Simulation summary

Rh, (11-20)-oriented film, roughly 8 angstroms thick; GGA-PBEsol; DOS within ~0.2 eV of E_F 1.631 states/eV per atom
LiLa2TaO6 (space group P21/c, #14); GGA-PBEsol; shortest interatomic distance d_min 1.985 Å
Sc2O3 (space group R-3c), neutral O vacancy, 40-atom cell, O-rich; r²SCAN+rVV10 (remark: doubtful: it includes the strain energy of another functional's geometry); defect formation energy 7.27 eV
CdI2-type ZrTe2, substitutional antimony on the tellurium site (Sb(Te)), substitution level 1/18; PET-MAD-S 1.6 (machine-learned potential) (remark: doubtful: it includes the strain energy of another functional's geometry); substitution energy E_sub 1.53 eV
ordered Si2.5Ge0.5N4 (space group Pm, #6), substitutional oxygen on the nitrogen site (O(N)) (site 5 of 8), substitution level 1/16; PBE+D3 (remark: doubtful: it includes the strain energy of another functional's geometry); substitution energy E_sub 1.06 eV
SrZnPF (space group P4/nmm), (100) surface, 8.1 Å film; vdW-DF2; electron affinity (EA) 2.39 eV
NbWS2Se2 (space group Cm, #8); PBE+D3(BJ); DOS within ~0.4 eV of E_F 0.430 states/eV per atom; ΔH_mix relative to WSSe (Cm) and NbSSe (Cm) 0.766 meV per atom
tetragonal spinel Mn3O4, neutral interstitial hydrogen atom (H(i)), 28 atoms/cell; PW91 (remark: doubtful: the moment doesn't fit the electron count, so bands are partly filled on this k-mesh); total spin moment per cell 12.89 Bohr magnetons; largest single-site spin moment (m_max) 4.135 Bohr magnetons
RbAsF6 (space group R-3), (11-20) surface, 3.9 Å film; GGA-PBE; average nearest-neighbor distance ⟨d_NN⟩ 1.921 Å; distance between the top and bottom atomic planes of the slab 2.510 Å; shortest interatomic distance d_min 1.772 Å
Ga2Al3P4As (space group Cm, #8), (010) facet, 7.8 Å thick layer; GGA-PBEsol; E_vac − E_VBM 5.53 eV
ordered GaAs0.25P0.75 (space group P-43m, #215), substitutional antimony on the arsenic site (Sb(As)), substitution level 1/4; GGA-PBEsol; computed largest spacing between adjacent energy levels near the Fermi level 0.940 eV; computed HOMO-LUMO gap 0.940 eV [measured: GaAs0.25P0.75 (alloy, F-43m): band gap 2.12 eV (300 K, indirect, single-crystal epitaxial film, optical measurement)]
CoI2 (space group P-3m1, #164), nanosheet, 4L; LDA (VWN); magnetization M 0.34 Bohr magnetons per atom
B20 CoGe (space group P213), (001) surface, 9.3 Å film; SCAN; work function Φ 4.57 eV
Ba3N (space group P63/mcm, #193), substitutional lanthanum on the barium site (La(Ba)), substitution level 1/18; r²SCAN+D4 (remark: doubtful: it includes the strain energy of another functional's geometry); substitution energy E_sub -0.48 eV
B2NP (space group P3m1, #156); GGA-PBE; C13 55.30 GPa; C33 643.8 GPa; C44 166.6 GPa; Poisson's ratio (Hill) 0.164; empirically estimated Vickers hardness 27.96 GPa; longitudinal acoustic velocity (polycrystalline average) 12.15 km s⁻¹
WGeSi (space group I4mm), (100) surface, 4.9 Å film; DFT-LDA; computed band gap E_g 0.00 eV